First-principles data

Formula  Case  Functional  Remark  Isotropic ⁹¹Zr hyperfine coupling a [MHz]
baddeleyite (zirconium(IV) oxide)  C at the O position paired with Hf at the Zr position, charge +3, spin 1/2, on the O site with 3 Zr at a mean 2.09 Å, about C1 symmetry, nucleus: Zr with 6 O at 2.06 to 2.21 Å and 1 C at 2.33 Å, 2.33 Å from the atom with the most spin  PBEsol on HSE06 geometries  the isotropic part is numerically unsure by about 3 MHz; the isotropic part lacks core polarization  4.87